Simulation summary

RbNaLi2S2 in No. 99 was studied in PBEsol, where its mh* (harmonic average over directions) equals 1.069 mₑ, its arithmetic mean of the Voigt and Reuss shear moduli equals 13.95 GPa, its Young's modulus (Voigt–Reuss–Hill average) equals 35.32 GPa, its c11 equals 62.83 GPa and its c12 equals 4.66 GPa.

Within PET-OMat-S (machine-learned potential), Ga2B4As3Sb3 in No. 156 (biaxial ε∥ = +1%, (0001) plane) is found to have a lowest optical phonon frequency at Γ (imaginary shown as negative) of 44.79 1/cm.

SrTe in P63/mmc (at 4.5 GPa) was studied in optB88-vdW, where its mean atomic volume equals 34.3 A^3/atom.

Within r2SCAN+D4, Mg2AgInTe4 in I-42m is found to have a CBM effective mass of 0.16 mₑ.

Within r²SCAN, HfV2Se4 in No. 74 is found to have a largest local magnetic moment (spin contribution) of 2.459 μB.

Within LDA, CaTa2O6 in P-31m is found to have a CBM effective mass of 1.27 mₑ.

Within HISS, CuInO2 in No. 166 (fixed CuTlO2 cell) is found to have a computed band gap of 2.28 eV.

Within PBEsol, CaTiZnGa in No. 216 is found to have a c12 of 60.01 GPa, a c44 of 49.71 GPa, a largest local magnetic moment (spin contribution) of 0.713 μB, a direction-averaged ωp of 3.159 eV, a ⟨ρλ⟩ (orientational average) of 17.18 10⁻¹⁶ Ω m² and an isotropic Poisson ratio (VRH) of 0.313.

AgPdGa in P-6m2 was studied in PBEsol, where its c13 equals 89.86 GPa, its c33 equals 166.1 GPa, its c44 equals 39.54 GPa, its direction-averaged ωp equals 7.418 eV, its ωp (basal plane) equals 8.097 eV and its intraband plasma frequency ωp (E ∥ c) equals 5.825 eV.

ZrTiPtS6 in P3m1 was studied in r2SCAN+D3(BJ), where its mean atomic volume equals 20.2 A^3/atom.

Within BEEF-vdW, Cs2CaCd2S4 in C2/m is found to have a heat of formation of -1.25 eV atom⁻¹.

Within r²SCAN, Hg7S6Se in No. 160 is found to have a mass density of 7.492 g/cm3, a mean nearest-neighbour distance of 2.572 Å, a cell parameter a of 4.216 Å, a c-axis lattice parameter of 72.38 Å and a ⟨d⟩ from the Hg site to its 4 NNs of 2.583 Å.